First-principles data

Calculations on ordered Hf0.75Ti0.25C in Pmmm with PBEsol yield an E_form of -0.9 eV/atom.
Calculations on Au2CsK2RbSb2 in Pm with PBEsol (remark: doubtful) yield a harmonic mean of the directional hole effective masses of 1.427 m₀.
With PBEsol, we obtain for Ba2N4TiZr in P4mm (under biaxial strain of -1.2% in the (001) plane) a V/N of 17 Å³ per atom.
With HSE06, we obtain for ordered Cd0.5Zn0.5S in P3m1 a computed bandgap energy of 2.3 eV.
Calculations on AgCuFr2Se4Ti in C222 with r2SCAN+D3(BJ)-ATM yield a minimum optical phonon frequency ω_min at the Γ point (imaginary modes negative) of 25.97 cm-1, an ε∞ (isotropic average) of 5.385 and a zero-frequency electronic refractive index (directional average) of 2.321.
Calculations on GaInLi2Te4 in I-4 with r2SCAN+D3(BJ) yield a minimum optical phonon frequency ω_min at the Γ point (imaginary modes negative) of 46.79 cm-1, an ε∞ (isotropic average) of 6.559, a zero-frequency electronic refractive index (directional average) of 2.561 and a double refraction (ne − no) of 0.094.
With HSE06+D3(BJ), we obtain for Pt2Se5TeTi in Cm (pressurized to 6 GPa) a density of states within about 0.2 eV of the Fermi energy of 0.092 states/eV per atom.
Calculations on N3Sc2Y in P-3m1 with r2SCAN yield a bulk elastic modulus of 194 GPa.
Calculations on AuInTe2 in I-42m with PBEsol yield a single-crystal elastic constant C33 of 27.22 GPa, a single-crystal elastic constant C44 of 2.71 GPa and a Poisson's ratio (Hill) of 0.329.
With r2SCAN+rVV10, we obtain for Cl3GeH4N in R3 (pressurized to 1 GPa) a V/N of 16 Å³ per atom.
With HSE03, we obtain for Ag2AuTi in Fmmm a magnetic moment of 0.4 μB per atom.
With LDA, we obtain for AgAl6CuNb4 in C2/m a computed bandgap energy of 0.0 eV.
With r2SCAN, we obtain for Mg3ZnO4 in Pmm2 (+1.5% biaxial strain in the (001) plane) an average κL at 300 K of 23.73 W m⁻¹ K⁻¹ and an isotopically pure lattice thermal conductivity κ_pure at 300 K, averaged over x, y and z of 24.52 W m⁻¹ K⁻¹.
With r2SCAN, we obtain for Ag2Br2Cl2Hg in C2 a V/N of 30 Å³ per atom.
With r2SCAN, we obtain for MoSbTi2 in P4/mmm an E_form of -0.4 eV/atom.
Calculations on AlCuS4Sn in I-4 with PBEsol yield a V/N of 21 Å³ per atom.